Ag5Al4 [I4/mmm] was studied in SCAN+rVV10 (remark: doubtful: it includes the strain energy of another functional's geometry), where its formation energy equals -0.08 eV/atom.
Within PBEsol+DMFT, Pd₉Ni₂Te [P4/mmm] is found to have a computed band gap of 0.00 eV.
Within PBEsol, TiAl₆ [C2/m] is found to have a bulk modulus of 91 GPa.
YSc₂InN [P4/mmm] (+3% equibiaxial strain in (100), other strain components zero) was studied in r2SCAN, where its mean distance to the nearest neighbour equals 2.504 Å, its shortest distance from In to its first shell of neighbours equals 3.238 Å and its longest distance from In to its first shell of neighbours equals 3.373 Å.
Within B3PW91, rock-salt lead(II) selenide (pressure: 2 GPa) is found to have a computed band gap of 1.10 eV. When PbSe (Fm-3m) at ambient pressure is measured, the band gap is 0.27 eV (approximate).
Within MACE-MPA-0 (machine-learned potential), Ti₆CuGa₂ [P-62m] is found to have an elastic constant C44 of 58.47 GPa, a Poisson's ratio (Hill average) of 0.338, a longitudinal speed of sound in a polycrystal of 5.434 km/s, a transverse speed of sound in a polycrystal of 2.689 km/s and an elastic Debye temperature of 355.4 K.
Within MACE-MPA-0 (machine-learned potential), SrCaY₂O₈ [Cm] is found to have a bulk modulus of 85 GPa.
Within rev-vdW-DF2, Y₆Cu₂ZnAg₃ [I4mm] is found to have a density of states within about 0.4 eV of the Fermi level of 0.837 states/eV per atom.
Within MS-PBEl, Ni₃Cu₅ [P4mm] (remark: doubtful: it includes the strain energy of another functional's geometry) is found to have a formation energy of 0.04 eV/atom.
Zr₂CoPtSi₂ [C2/m] was studied in vdW-DF3-opt1, where its density of states within about 0.2 eV of the Fermi level equals 0.499 states/eV per atom.
Within HSE06+D3, In₇GaSe₄S₄ [P3m1] (pressure: 1 GPa) is found to have a computed smallest direct gap of 1.411 eV.
Hf₈NiCo₃ [P4/mmm] was studied in PBEsol (remark: doubtful: two programs disagree under PBEsol), where its net magnetic moment equals 0.10 μB/atom.
CaIrGaSn [Cmc2₁] (pressure: 1.5 GPa) was studied in r2SCAN, where its computed band gap equals 0.00 eV.
Sc₃Sb₂Se [Immm] was studied in PBEsol, where its lowest optical phonon at the zone centre (negative if imaginary) equals 58.85 cm⁻¹.
Au₂CdGeTe₄ [Fmm2] was studied in r2SCAN, where its lattice constant a equals 9.007 Å, its lattice constant b equals 9.008 Å, its lattice constant c equals 12.47 Å, its density equals 7.153 g/cm³ and its mean distance to the nearest neighbour equals 2.697 Å.
SrCaTiO₄ [Cmcm] was studied in DD-r2SCANH, where its computed band gap equals 4.07 eV.
AgCd₂AlS₄ [I-42m] was studied in r2SCAN, where its elastic constant C13 equals 57.50 GPa, its elastic constant C33 equals 75.78 GPa, its elastic constant C44 equals 26.49 GPa, its Poisson's ratio (Hill average) equals 0.367, its longitudinal speed of sound in a polycrystal equals 4.549 km/s and its transverse speed of sound in a polycrystal equals 2.084 km/s.
Ge₂SeS₃ [Pmc2₁] was studied in LDA, where its density of states within about 0.4 eV of the Fermi level equals 0.115 states/eV per atom.
Within MACE-MPA-0 (machine-learned potential), MgAlInPbO₆ [R3] is found to have a shear modulus (Hill average) of 70.62 GPa, a Young's modulus (Hill average) of 184.0 GPa, an elastic constant C11 of 283.2 GPa, an elastic constant C12 of 128.0 GPa, an elastic constant C13 of 93.64 GPa and an elastic constant C33 of 221.2 GPa.
Within rVV10, C₇H₆N₄Se [P-1] is found to have a volume of 10.8 Å³/atom.
Cu2C3S3 [P-1] (at 6 GPa) was studied in PBEsol, where its density of states within about 0.4 eV of the Fermi level equals 0.282 states/eV per atom.
NbSnPtTe₆ [R3] (biaxially strained by +1% in the (0001) plane) was studied in optB88-vdW (remark: doubtful), where its density of states within about 0.2 eV of the Fermi level equals 0.476 states/eV per atom.
CsRb2ReO4 [I-4] was studied in PET-OMat-S (machine-learned potential) (remark: without LO-TO splitting), where its highest zone-center phonon frequency equals 834 cm-1.
Within HSE06, SrAg₂SnS₄ [I222] (uniaxial strain ∥ [010]: -0.8%) is found to have a computed smallest direct gap of 2.016 eV.
Within PET-OMat-S (machine-learned potential), CdGePBi [I2₁2₁2₁] is found to have a lowest optical phonon at the zone centre (negative if imaginary) of 32.25 cm⁻¹.
Within PBEsol, Ba2UCdO6 [Fm-3m] is found to have a computed smallest direct gap of 1.806 eV.
Fe₄CoPd₃ [P4/mmm] was studied in r2SCAN, where its density of states within about 0.2 eV of the Fermi level equals 0.568 states/eV per atom, its spin polarisation near the Fermi level equals -58.05 % and its largest spin moment on one atom equals 3.295 μB.
Within r2SCAN, Ti₃Re₈Al [P3m1] (+3% equibiaxial strain in (0001), other strain components zero) (remark: doubtful: the average over energy may be far from the value at the Fermi level itself, and can even change the other way) is found to have a density of states within about 0.4 eV of the Fermi level of 0.801 states/eV per atom.
Within PBEsol, In3GaNAs3 [R3m] is found to have a volume of 23.9 Å³/atom.
Within rev-vdW-DF2, HfNbPtS₆ [P3m1] (uniaxial strain ∥ [11-20]: +1%) is found to have a volume of 20.1 Å³/atom.
Within HSE06, In4Ga2P5As [P3m1] (+4.5% uniaxial strain along [1-100]) is found to have a mean transverse strain of -1.128 %.
MnFe3C4 [Pmm2] was studied in r2SCAN, where its lowest optical phonon at the zone centre (negative if imaginary) equals -389.8 cm⁻¹.